{"compound": "non-crystalline HfO2 with 6.7 surface OH groups per square nanometer", "system": "reaction O-H* + HfCp(OMe)3 → O-Hf(C5H5)(OMe)2* + MeOH (HfCp(OMe)3 = (cyclopentadienyl)trimethoxohafnium) at a full inhibitor layer of bis(dimethylamino)dimethylsilane (bound by SiMe2(NMe2)2 + H* → SiC4H12N* + C2H7N; 1.7 per nm²), less one molecule per cell,, 1.19 nm² cell", "method": "ωB97M-V//r2SCAN+rVV10", "remark": "not checked against measurements; one patch of a glass that a learned potential made", "TS energy relative to separated reactants [eV]": -1.72, "barrier height measured from the adsorbed state [eV]": 0.51, "inhibitor-induced shift in transition-state energy (inhibited minus uninhibited surface, each at its best site) [eV]": 0.34, "adsorbed-product state energy with respect to the isolated reactants [eV]": -1.76, "reaction energy to the fully separated products, referenced to the separated reactants [eV]": -1.73}
{"compound": "hexafluoroacetylacetone (enol) adsorbed on W(110), with half a layer of O in threefold hollows (2×1)", "system": "coverage 0.88 per nm², intact", "method": "rev-vdW-DF2", "minimum O-W distance between adsorbate O and surface W [angstrom]": 2.12}
{"compound": "α-cristobalite SiO2(101) slab bearing 4.9 single silanols (≡Si-OH) per square nanometer of surface", "system": "band of the O-H stretch of hydrogen-bonded OH bonded to Si (the lower in wavenumber of 2 such; one mode per cell) at the reacting site after the step O-SiH2I* + H2O → O-SiH2(OH)* + HI (earlier: SiH2I2 binds at O-H and loses I as HI), 1.6 nm² cell", "method": "GGA-PBEsol", "remark": "such values missed their lab check in r2SCAN+rVV10; the product may have lower forms", "harmonic frequency [cm^-1]": 3161}
{"compound": "dissociation step *Ni(CH2CHCH2)(CH2CHCH) → *Ni(CH2CHCH2) + *CH2CHCH on the (111) facet of Ni", "method": "rev-vdW-DF2", "remark": "the saddle has no imaginary mode on a rigid slab", "d(Ni–C) at the transition state for the bond being cleaved [angstrom]": 3.12, "net atomic Bader charges summed over the adsorbate in the transition state [e]": -0.73, "ZPE(TS) − ZPE(reactant state) [eV]": -0.07}
{"compound": "sinoite (Si2N2O)", "system": "Cu_{Si}, charge 0, spin 3/2, about C1 symmetry", "method": "DD-PBE0 on HSE06 geometries", "summed spin population Σρ(Cu) [electrons]": 0.97, "summed spin population Σρ(N) [electrons]": 1.78, "summed spin population Σρ(O) [electrons]": 0.20, "summed spin population Σρ(Si) [electrons]": 0.04}
{"compound": "fluorine incorporated in place of oxygen in a low-density amorphous InGaZnO4 network (mass density 5.53 g/cm³)", "system": "at an O site originally bonded to Ga at 1.90 Å, In at 2.25 Å, In at 2.25 Å, In at 2.32 Å", "method": "HSE06", "remark": "a learned potential made the glass; not checked against measurements; one site in one model; includes a lasting rearrangement of the glass; a lower form of another sort isn't counted", "charge-state transition level (-1/+1) under the CBM [eV]": -0.92}
{"compound": "GaN(10-10) slab with 2.0 HCl per nm² adsorbed on its originally bare surface", "system": "0.99 nm² cell", "method": "r2SCAN+rVV10", "N_broken (back bonds, per cell)": 0.0}
{"compound": "tetragonal VAl3", "space_group": "I4/mmm", "system": "(100) slab, axes: 3.8 × 3.8 × 8.3 Å", "method": "optB88-vdW//rev-vdW-DF2", "remark": "not checked against measurements", "work function Φ [eV]": 4.6}
{"compound": "the reaction CHNH* → CNH* + H* on Ru(10-15)", "method": "rev-vdW-DF2", "d(C–H) at the transition state for the bond being cleaved [angstrom]": 1.52, "magnitude of the TS imaginary frequency with the slab atoms held fixed [cm^-1]": 750, "net atomic Bader charges summed over the adsorbate in the transition state [e]": -0.75, "ZPE(TS) − ZPE(reactant state) [eV]": -0.11}
{"compound": "amorphous mixed oxide of indium, gallium and zinc in the atomic proportions 3:1:1", "system": "Ga atom (with a share of the trapped electrons; neighbours O at 1.86, 1.89 and 1.94 Å; nearest metal In at 2.71 Å; 1.7 Å from the defect) at an O vacancy (charge 0; the missing O was bonded to 3 In and 1 Ga; nearest metals In at 1.7 Å, Ga at 1.7 Å, In at 2.6 Å, In at 2.8 Å and In at 3.5 Å)", "method": "HSE06 on r2SCAN geometries", "remark": "such values missed their lab check; a learned potential made the glass", "⁷¹Ga QCC (C_Q) [MHz]": 15.7, "EFG asymmetry parameter η": 0.58}
{"compound": "the reaction SiH2F2* → SiH2F* + F* on Mo/Si-terminated tetragonal MoSi2(110)", "method": "harmonic transition-state theory on rev-vdW-DF2", "remark": "this method missed its lab check on barriers; it probably has a faster way to split", "log10(kf/s⁻¹) at 200 °C": 4.4, "log10(kf/s⁻¹) at 300 °C": 5.9, "log10(kf/s⁻¹) at 400 °C": 7.0, "log10 kb (s⁻¹ per site, unit coverages) at 300 °C": 9.7, "log10 γ at 300 °C, γ = reaction probability per gas-surface collision": -0.1}
{"compound": "AlBrCl2* → AlBrCl* + Cl* on Al/Sc-terminated Al3Sc(111)", "method": "harmonic transition-state theory on r2SCAN+rVV10//rev-vdW-DF2", "remark": "the same calculation in rev-vdW-DF2 missed its lab check on barriers", "log10(kf/s⁻¹) at 200 °C": 10.1, "log10(kf/s⁻¹) at 300 °C": 10.5, "log10(kf/s⁻¹) at 400 °C": 10.8, "log10 kb (s⁻¹ per site, unit coverages) at 300 °C": 9.3, "log10 γ at 300 °C, γ = reaction probability per gas-surface collision": 0.0}
{"compound": "gaseous MoF(NH2)⁺", "system": "quartet, cation of: amidofluoromolybdenum", "method": "r2SCAN-D4//ωB97X-D3(BJ)", "remark": "the doublet is spin-contaminated, so the true gap may differ much", "electronic energy difference E(doublet) − E(quartet) [eV]": 0.61}
{"compound": "hexagonal SiC (4H, P6₃mc) with 3.0×10²¹ In atoms/cm³ occupying 6.25% of the C positions", "system": "periodic array of neutral dopants, site beside 4 Si (hexagonal), at the undoped r2SCAN lattice, site symmetry 3m, no spin-orbit coupling", "method": "r²SCAN", "remark": "not checked against measurements; another form is close in energy, and other methods may prefer it; the conduction band edge is ill-defined", "ΔEC on doping, lowest sublevel of the split edge [eV]": -2.641, "lowest-sublevel spectral weight of the split conduction band minimum (CBM) [%]": 11, "change in energy on doping of the second-lowest level arising from the conduction band edge splitting [eV]": 0.014, "CB-edge spectral weight in the 2nd-lowest split level [%]": 13, "doping-induced shift of the third-lowest CBM sublevel [eV]": 0.172, "spectral weight of the third-lowest level into which the conduction band edge splits [%]": 41}
{"compound": "H-terminated Si(111) (one H per top Si atom) with 1.7 H per nm² additionally adsorbed", "system": "reaction 1/2 H2(g) → H(surface), 1.15 nm² cell", "method": "HSE06//r2SCAN+rVV10", "remark": "r2SCAN+rVV10 missed its lab check on metals; a rebuilt layer, which a real surface needn't reach", "coverage-averaged reaction energy, 0 → this coverage [eV]": 0.30}
{"compound": "gas-phase reaction SnH3(SiH3) → SnH2(SiH3) + H", "method": "CCSD(T)//PBE0-D3(BJ)", "BDE at 298 K [kJ/mol]": 311.2}
{"compound": "free pair of neutral zirconium atoms", "system": "lowest electronic state found, relative to the separate atoms", "method": "scalar-relativistic LDA", "remark": "not checked against measurements", "E_int at R = 0.3 Å [eV]": 9800.5, "E_int at R = 0.4 Å [eV]": 4652.2, "E_int at R = 0.45 Å [eV]": 3331.0, "E_int at R = 0.5 Å [eV]": 2375.0, "E_int at R = 0.6 Å [eV]": 1304.6, "E_int at R = 0.7 Å [eV]": 780.6}
{"compound": "gaseous RuOCl2⁺", "system": "doublet, cation of: dichlorooxoruthenium", "method": "ωB97M-V//ωB97X-D3(BJ)", "ΔEel(doublet → quartet) [eV]": 0.28}
{"compound": "adsorbed SiBrI on the silicon-terminated (210) surface of TiSi (indexed with b < c < a)", "method": "r2SCAN+rVV10//rev-vdW-DF2", "remark": "the same calculation in rev-vdW-DF2 missed its lab check", "formation energy (gas-phase reference states: HBr, SiH4, HI, H2) [eV]": -2.87}
{"compound": "the 180° domain wall on (31-40) in wurtzite CuBr", "system": "an IDB* with a kink every 3½ cells, whose step moves those kinks, at +3% biaxial strain across the polar axis", "method": "HSE06 on r2SCAN+rVV10 geometries", "remark": "not checked against measurements; small changes of the gap are unreliable", "computed band-gap energy (of a single domain, on the supercell's k-mesh) [eV]": 2.2, "computed band-gap energy (with the walls, on the supercell's k-mesh) [eV]": 2.2, "VBM shift relative to a single domain [eV]": -0.04, "conduction-band edge shift relative to a single domain [eV]": -0.05}
{"compound": "SiFCH3* dissociation into CH3* and SiF* on the Ni/Si-terminated NiSi(111) surface", "method": "RPBE//rev-vdW-DF2", "remark": "not checked against measurements", "reaction energy with each species adsorbed separately [eV]": -0.61}
{"compound": "amorphous HfO2 between TiN(001) electrodes with 5.2 more O per nm²", "system": "added Ti atom (bonded to 6 O at 1.80 to 2.42 Å; 2.6 Å into the amorphous HfO2 from the electrode's outer plane) at Ti on Hf's site (2.6 Å into the amorphous HfO2 from the electrode's outer plane) in a stack", "method": "PBEsol ΔSCF on r2SCAN geometries", "remark": "atoms' shifts narrowly missed their lab check; one small model of the interface; the stack has a lower, rebuilt form; a final state screened by an electron from the metal, up to 1 eV under the poorly screened one", "Ti 2p3/2 CEBE (zero at EF, scale calibrated to one measured line) [eV]": 457.34, "ΔEB(Ti 2p) relative to the electrode-interior average without the defect [eV]": 1.83, "titanium 2p chemical shift excluding final-state screening, referred to the average photoemission line inside the electrode when the defect is not present [eV]": 1.49, "final-state (FS) part of the titanium 2p photoemission shift from the average line inside the electrode before the defect is introduced [eV]": 0.34}
{"compound": "monoclinic ZrO2", "space_group": "P21/c", "system": "interstitial O next to interstitial O, charge +1, spin 1/2, about C1 symmetry, nucleus: Zr with 8 O at 2.05 to 2.83 Å, 2.83 Å from the atom with the most spin", "method": "PBEsol on HSE06 geometries", "⁹¹Zr quadrupole coupling constant CQ [MHz]": -34.8, "site spin magnetisation (Voronoi-cell integration) [electrons]": 0.002}
{"compound": "gas-phase insertion reaction of SiCl2 with TiF4 giving Ti(SiCl2F)F3", "method": "CCSD(T)//ωB97X-D3(BJ)", "remark": "the same calculation in ωB97M-V missed its lab check on activation energies; a lower saddle may exist; its basis overbinds saddles with such heavy atoms, so the barrier is probably too low", "ΔH‡(298 K) relative to separated reactants on the singlet surface [kJ/mol]": 0.8}
{"compound": "the reaction CH3NH* → CH2NH* + H* on Si-terminated PtSi(011) (axes b < a < c)", "method": "harmonic transition-state theory on RPBE//rev-vdW-DF2", "log10(kf/s⁻¹) at 200 °C": 3.0, "log10(kf/s⁻¹) at 300 °C": 4.5, "log10(kf/s⁻¹) at 400 °C": 5.6, "log10 kb (s⁻¹ per site, unit coverages) at 300 °C": 5.7}
{"compound": "CsCl-type NiAl", "system": "Be_{Ni}", "method": "GGA-PBEsol", "remark": "not checked against measurements", "change in defect formation energy at -1.5% volumetric strain under hydrostatic deformation [meV]": -3, "change in defect formation energy at +1.5% volumetric strain under hydrostatic deformation [meV]": 0, "change in defect formation energy at -2% biaxial strain in the (001) plane [meV]": -10, "change in defect formation energy at +2% biaxial strain in the (001) plane [meV]": -9, "formation energy relative to the unstrained crystal at -1% strain under [100] uniaxial stress [meV]": -2, "formation energy relative to the unstrained crystal at +1% strain under [100] uniaxial stress [meV]": -1}
{"compound": "clean Ag(111) surface", "system": "etch step XeF2(g) → F (on 3 Ag) + XeF (on 2 Ag) (XeF2 breaking its Xe-F bond), 1.15 nm² cell", "method": "r2SCAN+rVV10", "remark": "not checked against measurements; no saddle was found", "activation energy referenced to the starting configuration of the path [eV]": 0.00}
{"compound": "Mo on W's site beside O on Se's site in free-standing monolayer 2H-WSe2", "method": "r2SCAN+rVV10", "remark": "not checked against measurements", "formation energy when neutral (from bcc Mo, O2 gas, bcc W and solid Se) [eV]": -2.14}
{"compound": "gas-phase dissociation SiPh(OMe) → SiPh + OCH3", "method": "r2SCAN-D4//ωB97X-D3(BJ)", "remark": "not checked against measurements", "bond dissociation energy (BDE) at 0 K [eV]": 4.42}
{"compound": "vacant O site near the interface of SiO2 on the (001) surface of Si0.75Ge0.25 strained to Si", "system": "0.9 Å into the Si0.75Ge0.25 from interface 1, total charge 0, reaction: Si-Si + H2O → Si-OH + H-Si", "method": "r2SCAN+rVV10 + transition-state theory with a kT/h prefactor", "remark": "one path at one site in one model; not checked against measurements", "log10 of the ZPE-corrected forward rate constant in s⁻¹ at 125 °C": 2.5, "log10 of the ZPE-corrected forward rate constant in s⁻¹ at 400 °C": 7.0, "log10(k_rev/s⁻¹) with zero-point energy correction at 125 °C": -7.1, "log10(k_rev/s⁻¹) with zero-point energy correction at 400 °C": 1.3}
{"compound": "superlattice intrinsic stacking fault on (1 1 1) with displacement vector 1/3[-1 -1 2] in L12 Al3Lu", "method": "LAK + Landauer transport", "remark": "the same calculation in r2SCAN missed its lab check on pure metals' clean boundaries", "Sharvin-corrected specific resistance [fΩ m²]": 0.574, "average probability of electron reflection [%]": 23.7, "ballistic Landauer conductance per unit area [×10¹⁵ S/m²]": 0.4129}
{"compound": "reaction of Sn(OH)3(OGa(OH)2(H2O)) with H2O2 in water to yield Ga(OH)2(OOH)(H2O) and Sn(OH)4", "system": "undissociated molecules at 1 mol/L in pure water, no explicit solvent", "method": "LC-ωPBE-D3(BJ)/SMD//B3LYP-D4", "remark": "checked against only a few measurements", "ΔG_rxn at 25 °C [kJ/mol]": 11.8}